DFT results

Te2Se3Br in P-1 by r2SCAN+rVV10 → rigidity modulus 10 GPa, elastic modulus 25 GPa
orthorhombic Gd2WO6 in P2_12_12_1 by DFT-r2SCAN → rigidity modulus 61 GPa, elastic modulus 161 GPa
orthorhombic NiPd2Te2 in Ibam by DFT-PBEsol → rigidity modulus 32 GPa, elastic modulus 88 GPa
ScPd5Te in P4/mmm by DFT-r2SCAN → rigidity modulus 43 GPa, elastic modulus 116 GPa
hexagonal Ba10Ge7O3 in P-6m2 by r2SCAN+rVV10 → rigidity modulus 23 GPa, elastic modulus 59 GPa
tetragonal Pd4Au3Al in I4/mmm by DFT-r2SCAN → rigidity modulus 44 GPa, elastic modulus 120 GPa
TiSi2-type titanium digermanide by DFT-r2SCAN → rigidity modulus 92 GPa, elastic modulus 221 GPa
BiCuOSe in P4/nmm by DFT-r2SCAN → rigidity modulus 33 GPa, elastic modulus 88 GPa [expt.: Young's modulus = 76.5 GPa (298 K)]
tetragonal Zn3BeTe4 in I-42m by r2SCAN+rVV10 → rigidity modulus 29 GPa, elastic modulus 73 GPa
tetragonal LaCoGe in P4/nmm by DFT-r2SCAN → rigidity modulus 34 GPa, elastic modulus 87 GPa
HgGeTe in P3m1 by r2SCAN+rVV10 → rigidity modulus 13 GPa, elastic modulus 34 GPa
rhombohedral RbPt2Te3 in R-3m by r2SCAN+rVV10 → rigidity modulus 16 GPa, elastic modulus 40 GPa
hexagonal LaPd5 in P6/mmm by DFT-r2SCAN → rigidity modulus 47 GPa, elastic modulus 126 GPa
Na3Cd2In9 in Immm by r2SCAN+rVV10 → rigidity modulus 16 GPa, elastic modulus 43 GPa
trigonal YMn2O6 in P-31m by DFT-r2SCAN → rigidity modulus 60 GPa, elastic modulus 160 GPa
orthorhombic Ga2VO4 in Imma by r2SCAN+U+rVV10 → rigidity modulus 83 GPa, elastic modulus 218 GPa
rhombohedral Sc4Ir3 in R-3m by r2SCAN+D4 → rigidity modulus 54 GPa, elastic modulus 144 GPa
tetragonal gadolinium sulfofluoride in P4/nmm by DFT-r2SCAN → rigidity modulus 58 GPa, elastic modulus 148 GPa
tetragonal Ba8La in I4/mmm by DFT-r2SCAN → rigidity modulus 5 GPa, elastic modulus 13 GPa
orthorhombic YMnSi in Pnma by DFT-r2SCAN → rigidity modulus 58 GPa, elastic modulus 142 GPa
cubic Hf4N in Pm-3m by DFT-r2SCAN → rigidity modulus 85 GPa, elastic modulus 216 GPa
tetragonal ZrTiIr in I4mm by DFT-r2SCAN → rigidity modulus 68 GPa, elastic modulus 181 GPa
orthorhombic molybdenum diphosphide in Cmc2_1 by r2SCAN+rVV10 → rigidity modulus 137 GPa, elastic modulus 330 GPa
monoclinic FeV2O6 in C2/c by r2SCAN+U → rigidity modulus 18 GPa, elastic modulus 49 GPa
monoclinic Cu2ZnGeTe2S2 in C2 by DFT-r2SCAN → rigidity modulus 31 GPa, elastic modulus 80 GPa
monoclinic BeSiSbP in Cc by DFT-r2SCAN → rigidity modulus 59 GPa, elastic modulus 141 GPa
tetragonal Cd3BeSe4 in I-42m by DFT-r2SCAN → rigidity modulus 21 GPa, elastic modulus 57 GPa
MnNi5 in C2/m by DFT-r2SCAN → rigidity modulus 94 GPa, elastic modulus 242 GPa
orthorhombic Ca2MnS3 in Pnma by r2SCAN+rVV10 → rigidity modulus 28 GPa, elastic modulus 72 GPa
TaIr in Pmma by DFT-r2SCAN → rigidity modulus 95 GPa, elastic modulus 256 GPa
aragonite-type strontium carbonate by DFT-r2SCAN → rigidity modulus 33 GPa, elastic modulus 85 GPa [expt.: shear modulus = 32 GPa (strontianite (aragonite type), single crystal, 298 K, aggregate from single-crystal stiffnesses, Brillouin spectroscopy)]
triclinic Cu2ZnGeTeS3 in P1 by r2SCAN+rVV10 → rigidity modulus 34 GPa, elastic modulus 88 GPa